the reaction AlH3(N(CH3)3)* → AlH3* + N(CH3)3* on Al/Sc-terminated Al3Sc(111) precovered with 3.0 (Cp) per nm², 2.03 nm² cell; harmonic transition-state theory on optB88-vdW//rev-vdW-DF2 (remark: the same calculation in rev-vdW-DF2 missed its lab check on clean surfaces' barriers; the surface itself rearranges; may include a further rebuilding of the surface; no saddle was found on the path; may be too fast, as any rise to the separated fragments isn't counted); base-10 logarithm of the forward reaction rate constant in s⁻¹ at 200 °C 7.1; base-10 logarithm of the forward reaction rate constant in s⁻¹ at 300 °C 8.3; base-10 logarithm of the forward reaction rate constant in s⁻¹ at 400 °C 9.2
vacuum-separated HfO2 (001) slab containing 6 cation planes and constructed from the tetragonal structure (space group P42/nmc), H2O adsorbed on both surfaces at 4 per 25 Å² each, indexed to lattice parameters 3.6, 3.6 and 5.2 Å; HSE06 on r²SCAN+rVV10 geometries (remark: not checked against measurements; the bare film is only metastable; it may have no barrier to the lower form; some molecules are loosely bound and turn easily; sensitive to the arrangement of H; only metastable); ionization energy shift with respect to the bare film (referenced to the bulk band edge, average of both faces) -0.76 eV
the reaction CFCCHC(CF2)O* → CF2CCHCCF* + O* on Al/Cu-terminated θ-CuAl2(101); rev-vdW-DF2 (remark: this method missed its lab check; the surface itself rearranges); forward activation barrier from the adsorbed reactant 0.62 eV
the aqueous cleavage of the Si-N bond of SiF3-NHSiF3 (a cluster model of silicon nitride) by water (helped by H3PO4), 3 further explicit waters, etchant at 1 mol/L, associative path; r²SCAN-D4/SMD//B3LYP-D4 (remark: this method missed its lab check; the change with temperature is unreliable; ωB97M-V's Si-N barriers are far below those from measured etch rates); common logarithm of the transition-state theory (TST) rate per bond per second in 1 molar etchant at 80 °C 7.2; common logarithm of the transition-state theory (TST) rate per bond per second in 1 molar etchant at 160 °C 6.3
isolated Mn adatom on clean wurtzite ZnO(10-10); transition-state theory on PBEsol with r²SCAN+rVV10's prefactor (remark: the same calculation in r2SCAN+rVV10 missed its lab check on barriers; the adatom is metastable, as it's lower once it enters or rearranges the surface); k_hop per path along the easiest direction (T = 25 °C) 1.9e+07 s⁻¹; k_hop per path along the easiest direction (T = 100 °C) 2.2e+08 s⁻¹; k_hop per path along the easiest direction (T = 250 °C) 3.7e+09 s⁻¹; k_hop per path along the easiest direction (T = 400 °C) 1.7e+10 s⁻¹
GaAs (gallium arsenide), Ta_i center, charge +1, spin 1, about C3v symmetry, nucleus: Ga with 4 As at 2.38 to 2.55 Å and 1 Ta at 2.69 Å, 2.69 Å from the atom with the most spin, mean of 3 alike; r²SCAN on HSE06 geometries (remark: the isotropic part lacks core polarization; in a test radical the isotropic part was over 25% off the all-electron value); gallium-69 contact hyperfine constant -31.5 MHz; dipolar hyperfine coupling T(⁶⁹Ga) (A∥ = A_iso + 2T) 4.62 MHz
cubic TiC (titanium carbide) (space group Fm-3m, no. 225), Y_Ti center; PBEsol on r²SCAN geometries (remark: not checked against measurements); dissolution energy of Y with elemental bulk Y and Ti as reference states 3.44 eV
4H-SiC, Co_C center, polytype 4H, site C(k), defect charge -1, Co off-site after relaxation, similar to interstitial + adjacent vacancy; HSE06 (partly with r²SCAN force constants) + T-matrix (remark: not checked against measurements; the defect's scattering is probably a little low; a charged defect's resonance can depend on the cell's size; from a small supercell, whose images affect the defect strongly); lowest resonance frequency in phonon scattering from the phase shifts, including broad resonances 5.4 THz
ZnTe (space group F-43m), Sb on Te's site, charge -1, no free-carrier scattering, 1e20 defects/cm³; HSE06 (partly with r²SCAN force constants) + T-matrix and Boltzmann transport (remark: the same calculation in r2SCAN missed its lab check on dopants that give free carriers; the change in the bonds probably reaches beyond the atoms calculated); κ_L (300 K, defect mass perturbation only) 17.9 W m⁻¹ K⁻¹
Zn/Zr co-doped zinc-blende Al0.75Sc0.25N (2.08% Zn and 2.08% Zr, as fractions of cation sites), 0 GPa, Al34Sc12ZrZnN48 quasirandom supercell, single configuration; HSE06 on r²SCAN+rVV10 geometries (remark: this method missed its lab check); calculated bandgap energy (counting any defect levels) 3.53 eV
gaseous AlBr3(NCMe), name: (acetonitrile)tribromoaluminium; G0W0@ωB97X-D3(BJ)//ωB97X-D3(BJ) (remark: not checked against measurements); ionisation energy of occupied level 2, counted from the highest, degenerate levels grouped 10.2 eV; ionisation energy of occupied level 3, counted from the highest, degenerate levels grouped 10.6 eV; ionisation energy of occupied level 4, counted from the highest, degenerate levels grouped 11.8 eV; ionisation energy of occupied level 5, counted from the highest, degenerate levels grouped 13.4 eV; ionisation energy of occupied level 6, counted from the highest, degenerate levels grouped 15.0 eV; ionisation energy of occupied level 7, counted from the highest, degenerate levels grouped 17.9 eV
α-quartz SiO2(0001) with 9.7 geminal silanols per nm², ordered monolayer of the aminosilane C10H16F9NSi (O-H* + R-SiMe2(NMe2) → O-SiMe2R* + HNMe2, R = 1H,1H,2H,2H-perfluorohexyl), 3.25 molecules per nm², 2 per cell; rev-vdW-DF2 (remark: this kind of calculation missed its lab check; such changes were mostly too negative); work function change upon coating (vacuum level shift, no band bending) 0.35 eV
β-Ga2O3 (space group C2/m, no. 12), Zn_Ga-Si_Ga complex, charge state +1, total spin 1/2, Ga sites with CN = 4 (avg. Ga–O 1.84 Å) and CN = 4 (avg. 1.84 Å), point group ≈ C1; PBEsol on HSE06 geometries; integrated spin density summed over all Ga sites -0.01 electrons; integrated spin density summed over all O sites 1.00 electrons; integrated spin density summed over all Si sites 0.00 electrons; integrated spin density summed over all Zn sites 0.01 electrons
a single W adatom on Cu(111) with Ag in a quarter of its top layer; r²SCAN+rVV10 (remark: not checked against measurements; the added element's arrangement is assumed); minimum activation energy for surface diffusion by hopping 0.490 eV; surface exchange barrier 0.839 eV
clean rhodium (111) surface, ordered monolayer of the thiol C10H5F17S (R-SH → RS* + ½ H2, R = 1H,1H,2H,2H-perfluorodecyl), 3.22 molecules per square nanometre, with 2 in the computational cell; rev-vdW-DF2 (remark: this kind of calculation missed its lab check); monolayer thickness (top atom of the uncoated surface to top atom of the molecules, excluding H) 13.1 Å
the aqueous cleavage of the Si-O bond of Si(CH2OH)(OH)2-OSiH3 (a cluster model of a low-k film or a silane's monolayer) by water, 3 further explicit waters, in pure water, associative path; ωB97M-V/C-PCM//B3LYP-D4 (remark: this method missed its lab check); Gibbs energy change ΔG for forming the prereaction complex from the separated reactants at 25 °C 7.2 kJ mol⁻¹; G(adduct intermediate) − G(separated reactants) at 25 °C 85.5 kJ mol⁻¹; Gibbs free energy of the product complex relative to the separated reactants at 25 °C 27.2 kJ mol⁻¹